First-principles data

Task: estimate the r2SCAN result for a (111)-oriented TaNb surface [Cmmm].
Answer: E_surf 2.38 J m⁻²

Task: estimate the r2SCAN result for the (001) surface of Cs2SiS3 [C2/m].
Answer: E_surf 0.18 J m⁻²

Task: estimate the r2SCAN result for a (001)-oriented Ag4As2O5 surface [Pnna].
Answer: E_surf 0.12 J m⁻²

Task: estimate the r²SCAN+rVV10 result for a (0001)-oriented Lu2CTe surface [P63/mmc].
Answer: E_surf 1.22 J m⁻²

Task: estimate the r²SCAN+rVV10 result for a (100)-oriented Bi2TeS5 surface [Cmcm] (remark: perhaps lowered by a distortion).
Answer: E_surf 0.21 J m⁻²

Task: estimate the r2SCAN result for a (210)-oriented rutile GeO2 surface [P42/mnm].
Answer: E_surf 1.42 J m⁻²

Q: What does PBEsol give for the (310) surface of CsCl-type LiPd [Pm-3m]?
A: The E_surf is 1.29 J m⁻².

Q: What does r²SCAN+rVV10 give for a (10-1)-oriented Bi(N3)3 surface [P-1]?
A: The E_surf is 0.36 J m⁻².

Task: estimate the r2SCAN result for a (111)-oriented SrPb7Zr4Ti4O24 surface [Fmm2].
Answer: E_surf 1.01 J m⁻²

Q: What does r2SCAN give for a (112)-oriented Al12Pb surface [I4/mmm]?
A: The E_surf is 0.81 J m⁻².

Q: What does r2SCAN give for a (100)-oriented Ba3GaO5 surface [I4/mcm]?
A: The E_surf is 0.55 J m⁻².

Task: estimate the r2SCAN result for a (111)-oriented PdPt3 surface [I4/mmm].
Answer: E_surf 1.83 J m⁻²

Task: estimate the r2SCAN result for a (111)-oriented Fe3Ir13 surface [Amm2].
Answer: E_surf 2.35 J m⁻²

Task: estimate the r2SCAN result for the (010) surface of Rh2Hg2B [Cmcm].
Answer: E_surf 0.50 J m⁻²

Task: estimate the r2SCAN result for a (211)-oriented MgHf2Pt2 surface [P4/mbm].
Answer: E_surf 1.64 J m⁻²

Task: estimate the r2SCAN result for the (21-30) surface of HoMgCd [P-62m].
Answer: E_surf 1.10 J m⁻²

Q: What does r2SCAN give for a (112)-oriented HfRhCu2 surface [I4/mmm]?
A: The E_surf is 1.90 J m⁻².

Q: What does r2SCAN give for the (20-3) surface of Rh16Pt7Ge [Cm]?
A: The E_surf is 2.38 J m⁻².

Task: estimate the PBEsol result for a (001)-oriented La5InSe4 surface [I4/m].
Answer: E_surf 0.61 J m⁻²

Task: estimate the r²SCAN+rVV10 result for a (11-1)-oriented Hg8Zn3TiTe12 surface [P1].
Answer: E_surf 0.32 J m⁻²

Q: What does r²SCAN+U+rVV10 give for a (210)-oriented Cu5FeO8 surface [F-43m]?
A: The E_surf is 1.29 J m⁻².

Task: estimate the r2SCAN result for a (112)-oriented Nb3B4 surface [Immm].
Answer: E_surf 2.78 J m⁻²

Q: What does r2SCAN give for the (100) surface of NiTi7(CO3)16 [P-1] (no spin) (remark: perhaps lowered by a distortion)?
A: The E_surf is 0.67 J m⁻².

Task: estimate the r2SCAN result for the (132) surface of CdBe4Te5 [I-4].
Answer: E_surf 0.38 J m⁻²